First-principles data

| Compound | Symmetry | Case | Method | Remark | ΔE_sub [eV] |
|---|---|---|---|---|---|
| Lu3ScO6 | R-3 | La substituting for Sc (site 1 of 2), 1 in 4 | r²SCAN | doubtful: two programs disagree under PBEsol | 2.4 |
| MgLa2Sn8 | Cmmm | Sb substituting for Sn (site 2 of 3), 1 in 24 | SevenNet-0 (machine-learned potential) | - | -0.1 |
| SnSb2Te4 | R-3m, No. 166 | cadmium substitutional on antimony (CdSb), site fraction 1/8 | rVV10 | - | -0.2 |
| Ti8C5 | R-3m, No. 166 | silicon substitutional on carbon (SiC) (site 3 of 3), site fraction 1/10 | MS1 | doubtful: it includes the strain energy of another functional's geometry | 3.9 |
| ordered In0.2Ga0.8As0.4Sb0.6 | R3m, No. 160 | phosphorus substitutional on antimony (PSb) (site 3 of 3), site fraction 1/9 | LDA | doubtful: it includes the strain energy of another functional's geometry | -0.3 |
| cubic CaSiO3 perovskite | - | rhenium substitutional on silicon (ReSi), site fraction 1/8 | MACE-MPA-0+D3(BJ) (machine-learned potential) | - | 6.6 |
| WAlC2 | P3m1, No. 156 | nitrogen substitutional on carbon (NC) (next to 1 Al and 3 W), site fraction 1/18 | PET-MAD-S 1.6 (machine-learned potential) | - | -1.0 |
| SrAg2SiTe4 | I222, No. 23 | indium substitutional on silicon (InSi), site fraction 1/4 | GGA-PBEsol | - | -0.4 |
| SrSi2 | R-3m, No. 166 | europium substitutional on strontium (EuSr), site fraction 1/8 | PET-OMat-S (machine-learned potential) | - | -0.2 |
| Ga4PAs2Sb | P3m1 | Te substituting for Sb (site 1 of 2), 1 in 6 | r2SCAN+SOC | doubtful: it includes the strain energy of another functional's geometry | 0.5 |
| HfTi5N6 | P4/mmm, No. 123 | oxygen substitutional on nitrogen (ON) (site 3 of 4), site fraction 1/24 | GGA-PBEsol | - | -1.6 |
| TiMoAlN | P63mc, No. 186 | antimony substitutional on molybdenum (SbMo), site fraction 1/8 | HSE | - | 3.8 |
| KSb2Se4 | P-1 | Br substituting for Se (site 1 of 4), 1 in 16 | LDA | doubtful: it includes the strain energy of another functional's geometry | -0.5 |
| Sr4SnO6 | R-3c | Ge substituting for Sn, 1 in 4 | HSE | - | -0.2 |
| ordered GaSe0.625S0.375 | P3m1, No. 156 | zinc substitutional on gallium (ZnGa) (site 2 of 8), site fraction 1/24 | MACE-MPA-0 (machine-learned potential) | doubtful: it includes the strain energy of another functional's geometry | 0.5 |
| Li2Mg2BiAs | P-4m2, No. 115 | copper substitutional on magnesium (CuMg), site fraction 1/8 | WC | doubtful: it includes the strain energy of another functional's geometry | 1.6 |
| SrZrCu10 | Pmmm, No. 47 | silver substitutional on copper (AgCu) (site 2 of 5), site fraction 1/20 | r2SCAN+SOC | - | 0.0 |
| NbSe2 | P63/mmc, No. 194 | copper substitutional on niobium (CuNb) (site 2 of 2), site fraction 1/12 | HSE | doubtful: it includes the strain energy of another functional's geometry | 4.1 |
| spinel ZnGa2O4 | Fd-3m, No. 227 | carbon substitutional on zinc (CZn), site fraction 1/4 | HSE | doubtful: it includes the strain energy of another functional's geometry | 6.3 |
| ordered W0.25Mo0.75S1.5Te0.5 | P3m1, No. 156 | chromium substitutional on molybdenum (CrMo) (site 1 of 3), site fraction 1/9 | rVV10 | - | 0.9 |
| VW | Pm-3m, No. 221 | zirconium substitutional on vanadium (Zr_V), site fraction 1/16 | PET-OMat-S (machine-learned potential) | - | 1.4 |
| γ-MoC | - | germanium substitutional on molybdenum (GeMo), site fraction 1/18 | rVV10 | doubtful: it includes the strain energy of another functional's geometry | 5.1 |
| Zr5Si4 | P63/mcm | Ge substituting for Si (13-fold site), 1 in 16 | GAM | doubtful: it includes the strain energy of another functional's geometry | 0.3 |
| SiTe2 | - | antimony substitutional on silicon (SbSi) in a sheet, site fraction 1/8 | PET-OMAD-S (machine-learned potential) | - | 0.8 |